First-principles data

Within PBEsol+DMFT, Sc2RuIr(110) surface [Fm-3m] (film thickness 4.5 Å) is found to have a largest long-lived d-shell local moment in the paramagnetic state of 0.242 μ_B, an instantaneous d-shell moment (maximum over sites) of 1.466 μ_B and a quasiparticle mass renormalisation of 1.157. CoCu6 [R-3] was studied in PBEsol+DMFT, where its largest long-lived d-shell local moment in the paramagnetic state equals 1.100 μ_B, its instantaneous d-shell moment (maximum over sites) equals 1.629 μ_B and its quasiparticle mass renormalisation equals 2.817. Within PBEsol+DMFT, VW4O12 [I4/mmm] is found to have a largest long-lived d-shell local moment in the paramagnetic state of 2.810 μ_B and an instantaneous d-shell moment (maximum over sites) of 2.922 μ_B. A Cd(Si) center in diiron silicide [P-3m1] (sublattice concentration 1/12) was studied in PBEsol+DMFT, where its largest long-lived d-shell local moment in the paramagnetic state equals 2.277 μ_B and its instantaneous d-shell moment (maximum over sites) equals 2.558 μ_B. Ta2RuCo3 [P63/mmc] was studied in PBEsol+DMFT, where its largest long-lived d-shell local moment in the paramagnetic state equals 0.256 μ_B and its instantaneous d-shell moment (maximum over sites) equals 1.517 μ_B. Within PBEsol+DMFT, manganese diantimonide(111) surface [Pa-3] (film thickness 3.7 Å) is found to have a largest long-lived d-shell local moment in the paramagnetic state of 3.386 μ_B and an instantaneous d-shell moment (maximum over sites) of 3.536 μ_B. Zr2Rh2Ag [P4/mbm] was studied in PBEsol+DMFT, where its largest long-lived d-shell local moment in the paramagnetic state equals 0.000 μ_B, its instantaneous d-shell moment (maximum over sites) equals 1.206 μ_B and its quasiparticle mass renormalisation equals 1.024. An isolated sheet of VTeSe4 [C2/m] (2L) was studied in PBEsol+DMFT, where its largest long-lived d-shell local moment in the paramagnetic state equals 1.431 μ_B, its instantaneous d-shell moment (maximum over sites) equals 2.182 μ_B and its quasiparticle mass renormalisation equals 2.612. Within PBEsol+DMFT, CrIr(110) surface [P4/mmm] (film thickness 9.3 Å) is found to have a largest long-lived d-shell local moment in the paramagnetic state of 2.359 μ_B and an instantaneous d-shell moment (maximum over sites) of 3.022 μ_B. PVS4 [P-1] was studied in PBEsol+DMFT, where its largest long-lived d-shell local moment in the paramagnetic state equals 0.982 μ_B and its instantaneous d-shell moment (maximum over sites) equals 1.986 μ_B. L10 NiPt was studied in PBEsol+DMFT, where its largest long-lived d-shell local moment in the paramagnetic state equals 0.325 μ_B and its instantaneous d-shell moment (maximum over sites) equals 1.066 μ_B. CuCoGaO4 [Imma] was studied in PBEsol+DMFT (remark: not the ground state), where its largest long-lived d-shell local moment in the paramagnetic state equals 3.790 μ_B and its instantaneous d-shell moment (maximum over sites) equals 3.815 μ_B. Within PBEsol+DMFT, Ti3Fe4P4 [Immm] is found to have a largest long-lived d-shell local moment in the paramagnetic state of 0.229 μ_B and an instantaneous d-shell moment (maximum over sites) of 1.683 μ_B. W substituting for Nb in Heusler NbCo2Al [Fm-3m] (1 in 8) was studied in PBEsol+DMFT, where its largest long-lived d-shell local moment in the paramagnetic state equals 0.603 μ_B and its instantaneous d-shell moment (maximum over sites) equals 1.711 μ_B. Mg3RhPt2In3 [P-62m] was studied in PBEsol+DMFT, where its largest long-lived d-shell local moment in the paramagnetic state equals 0.081 μ_B, its instantaneous d-shell moment (maximum over sites) equals 1.099 μ_B and its quasiparticle mass renormalisation equals 1.027. A (10-10) slab of VIrGa (thickness t ≈ 12 Å (ordered-cell indices), Al substitution at the outermost Ga sites) was studied in PBEsol+DMFT, where its largest long-lived d-shell local moment in the paramagnetic state equals 0.945 μ_B, its instantaneous d-shell moment (maximum over sites) equals 2.144 μ_B and its quasiparticle mass renormalisation equals 1.483. Fe7Pt3Ni2 [P2/m] was studied in PBEsol+DMFT, where its largest long-lived d-shell local moment in the paramagnetic state equals 2.294 μ_B and its instantaneous d-shell moment (maximum over sites) equals 2.629 μ_B. InMn2Rh3 [P4/mmm] was studied in PBEsol+DMFT, where its largest long-lived d-shell local moment in the paramagnetic state equals 3.926 μ_B and its instantaneous d-shell moment (maximum over sites) equals 4.037 μ_B. Ga substituting for Al in WCrFeAl [F-43m] (1 in 8) was studied in PBEsol+DMFT, where its largest long-lived d-shell local moment in the paramagnetic state equals 0.648 μ_B and its instantaneous d-shell moment (maximum over sites) equals 1.956 μ_B. Within PBEsol+DMFT, Ti2FePt2CuAl2 [P-4m2] is found to have a largest long-lived d-shell local moment in the paramagnetic state of 1.455 μ_B and an instantaneous d-shell moment (maximum over sites) of 2.063 μ_B. A Pb(Sr) center in infinite-layer SrCuO2 [P4/mmm] (sublattice concentration 1/8) was studied in PBEsol+DMFT, where its largest long-lived d-shell local moment in the paramagnetic state equals 0.154 μ_B and its instantaneous d-shell moment (maximum over sites) equals 0.753 μ_B. A neutral Co(Mg) center in MgTi2Ir2Co2Al [P-4m2] (32 atoms per supercell) was studied in PBEsol+DMFT, where its largest long-lived d-shell local moment in the paramagnetic state equals 1.646 μ_B and its instantaneous d-shell moment (maximum over sites) equals 1.871 μ_B. MnFe4Ge3 [Im-3m] was studied in PBEsol+DMFT, where its largest long-lived d-shell local moment in the paramagnetic state equals 2.880 μ_B and its instantaneous d-shell moment (maximum over sites) equals 3.167 μ_B. CoCuAl [F-43m] was studied in PBEsol+DMFT, where its largest long-lived d-shell local moment in the paramagnetic state equals 0.476 μ_B and its instantaneous d-shell moment (maximum over sites) equals 1.487 μ_B. Within PBEsol+DMFT, a neutral Vac(Se) center in NiSe2V2O10 [P-1] (30 atoms per supercell) is found to have a largest long-lived d-shell local moment in the paramagnetic state of 1.022 μ_B and an instantaneous d-shell moment (maximum over sites) of 1.445 μ_B. Within PBEsol+DMFT, CrFe3Co8 [Cm] is found to have a largest long-lived d-shell local moment in the paramagnetic state of 1.085 μ_B, an instantaneous d-shell moment (maximum over sites) of 2.107 μ_B and a quasiparticle mass renormalisation of 1.911. Within PBEsol+DMFT, TiMo8(100) surface [C2/m] (film thickness 12.0 Å) is found to have a largest long-lived d-shell local moment in the paramagnetic state of 0.177 μ_B, an instantaneous d-shell moment (maximum over sites) of 1.837 μ_B and a quasiparticle mass renormalisation of 1.122. A C(N) center in K2NiPbN6O12 [Fm-3] (sublattice concentration 1/12) was studied in PBEsol+DMFT, where its largest long-lived d-shell local moment in the paramagnetic state equals 1.702 μ_B and its instantaneous d-shell moment (maximum over sites) equals 1.805 μ_B. Within PBEsol+DMFT, V3Cr2Al2 [R-3m] is found to have a largest long-lived d-shell local moment in the paramagnetic state of 1.126 μ_B, an instantaneous d-shell moment (maximum over sites) of 2.360 μ_B and a quasiparticle mass renormalisation of 1.924. Within PBEsol+DMFT, a (10-10) slab of triiron aluminide (~9 Å slab cut parallel to {10-10} of the hexagonal parent structure, with Mn occupying the outermost Fe sites) is found to have a largest long-lived d-shell local moment in the paramagnetic state of 2.598 μ_B and an instantaneous d-shell moment (maximum over sites) of 3.048 μ_B. Within PBEsol+DMFT, TiIn3 [I4/mmm] is found to have a largest long-lived d-shell local moment in the paramagnetic state of 0.242 μ_B, an instantaneous d-shell moment (maximum over sites) of 1.720 μ_B and a quasiparticle mass renormalisation of 1.225. Within PBEsol+DMFT, V2Pd2AgAu [C2] is found to have a largest long-lived d-shell local moment in the paramagnetic state of 1.065 μ_B, an instantaneous d-shell moment (maximum over sites) of 2.293 μ_B and a quasiparticle mass renormalisation of 1.837.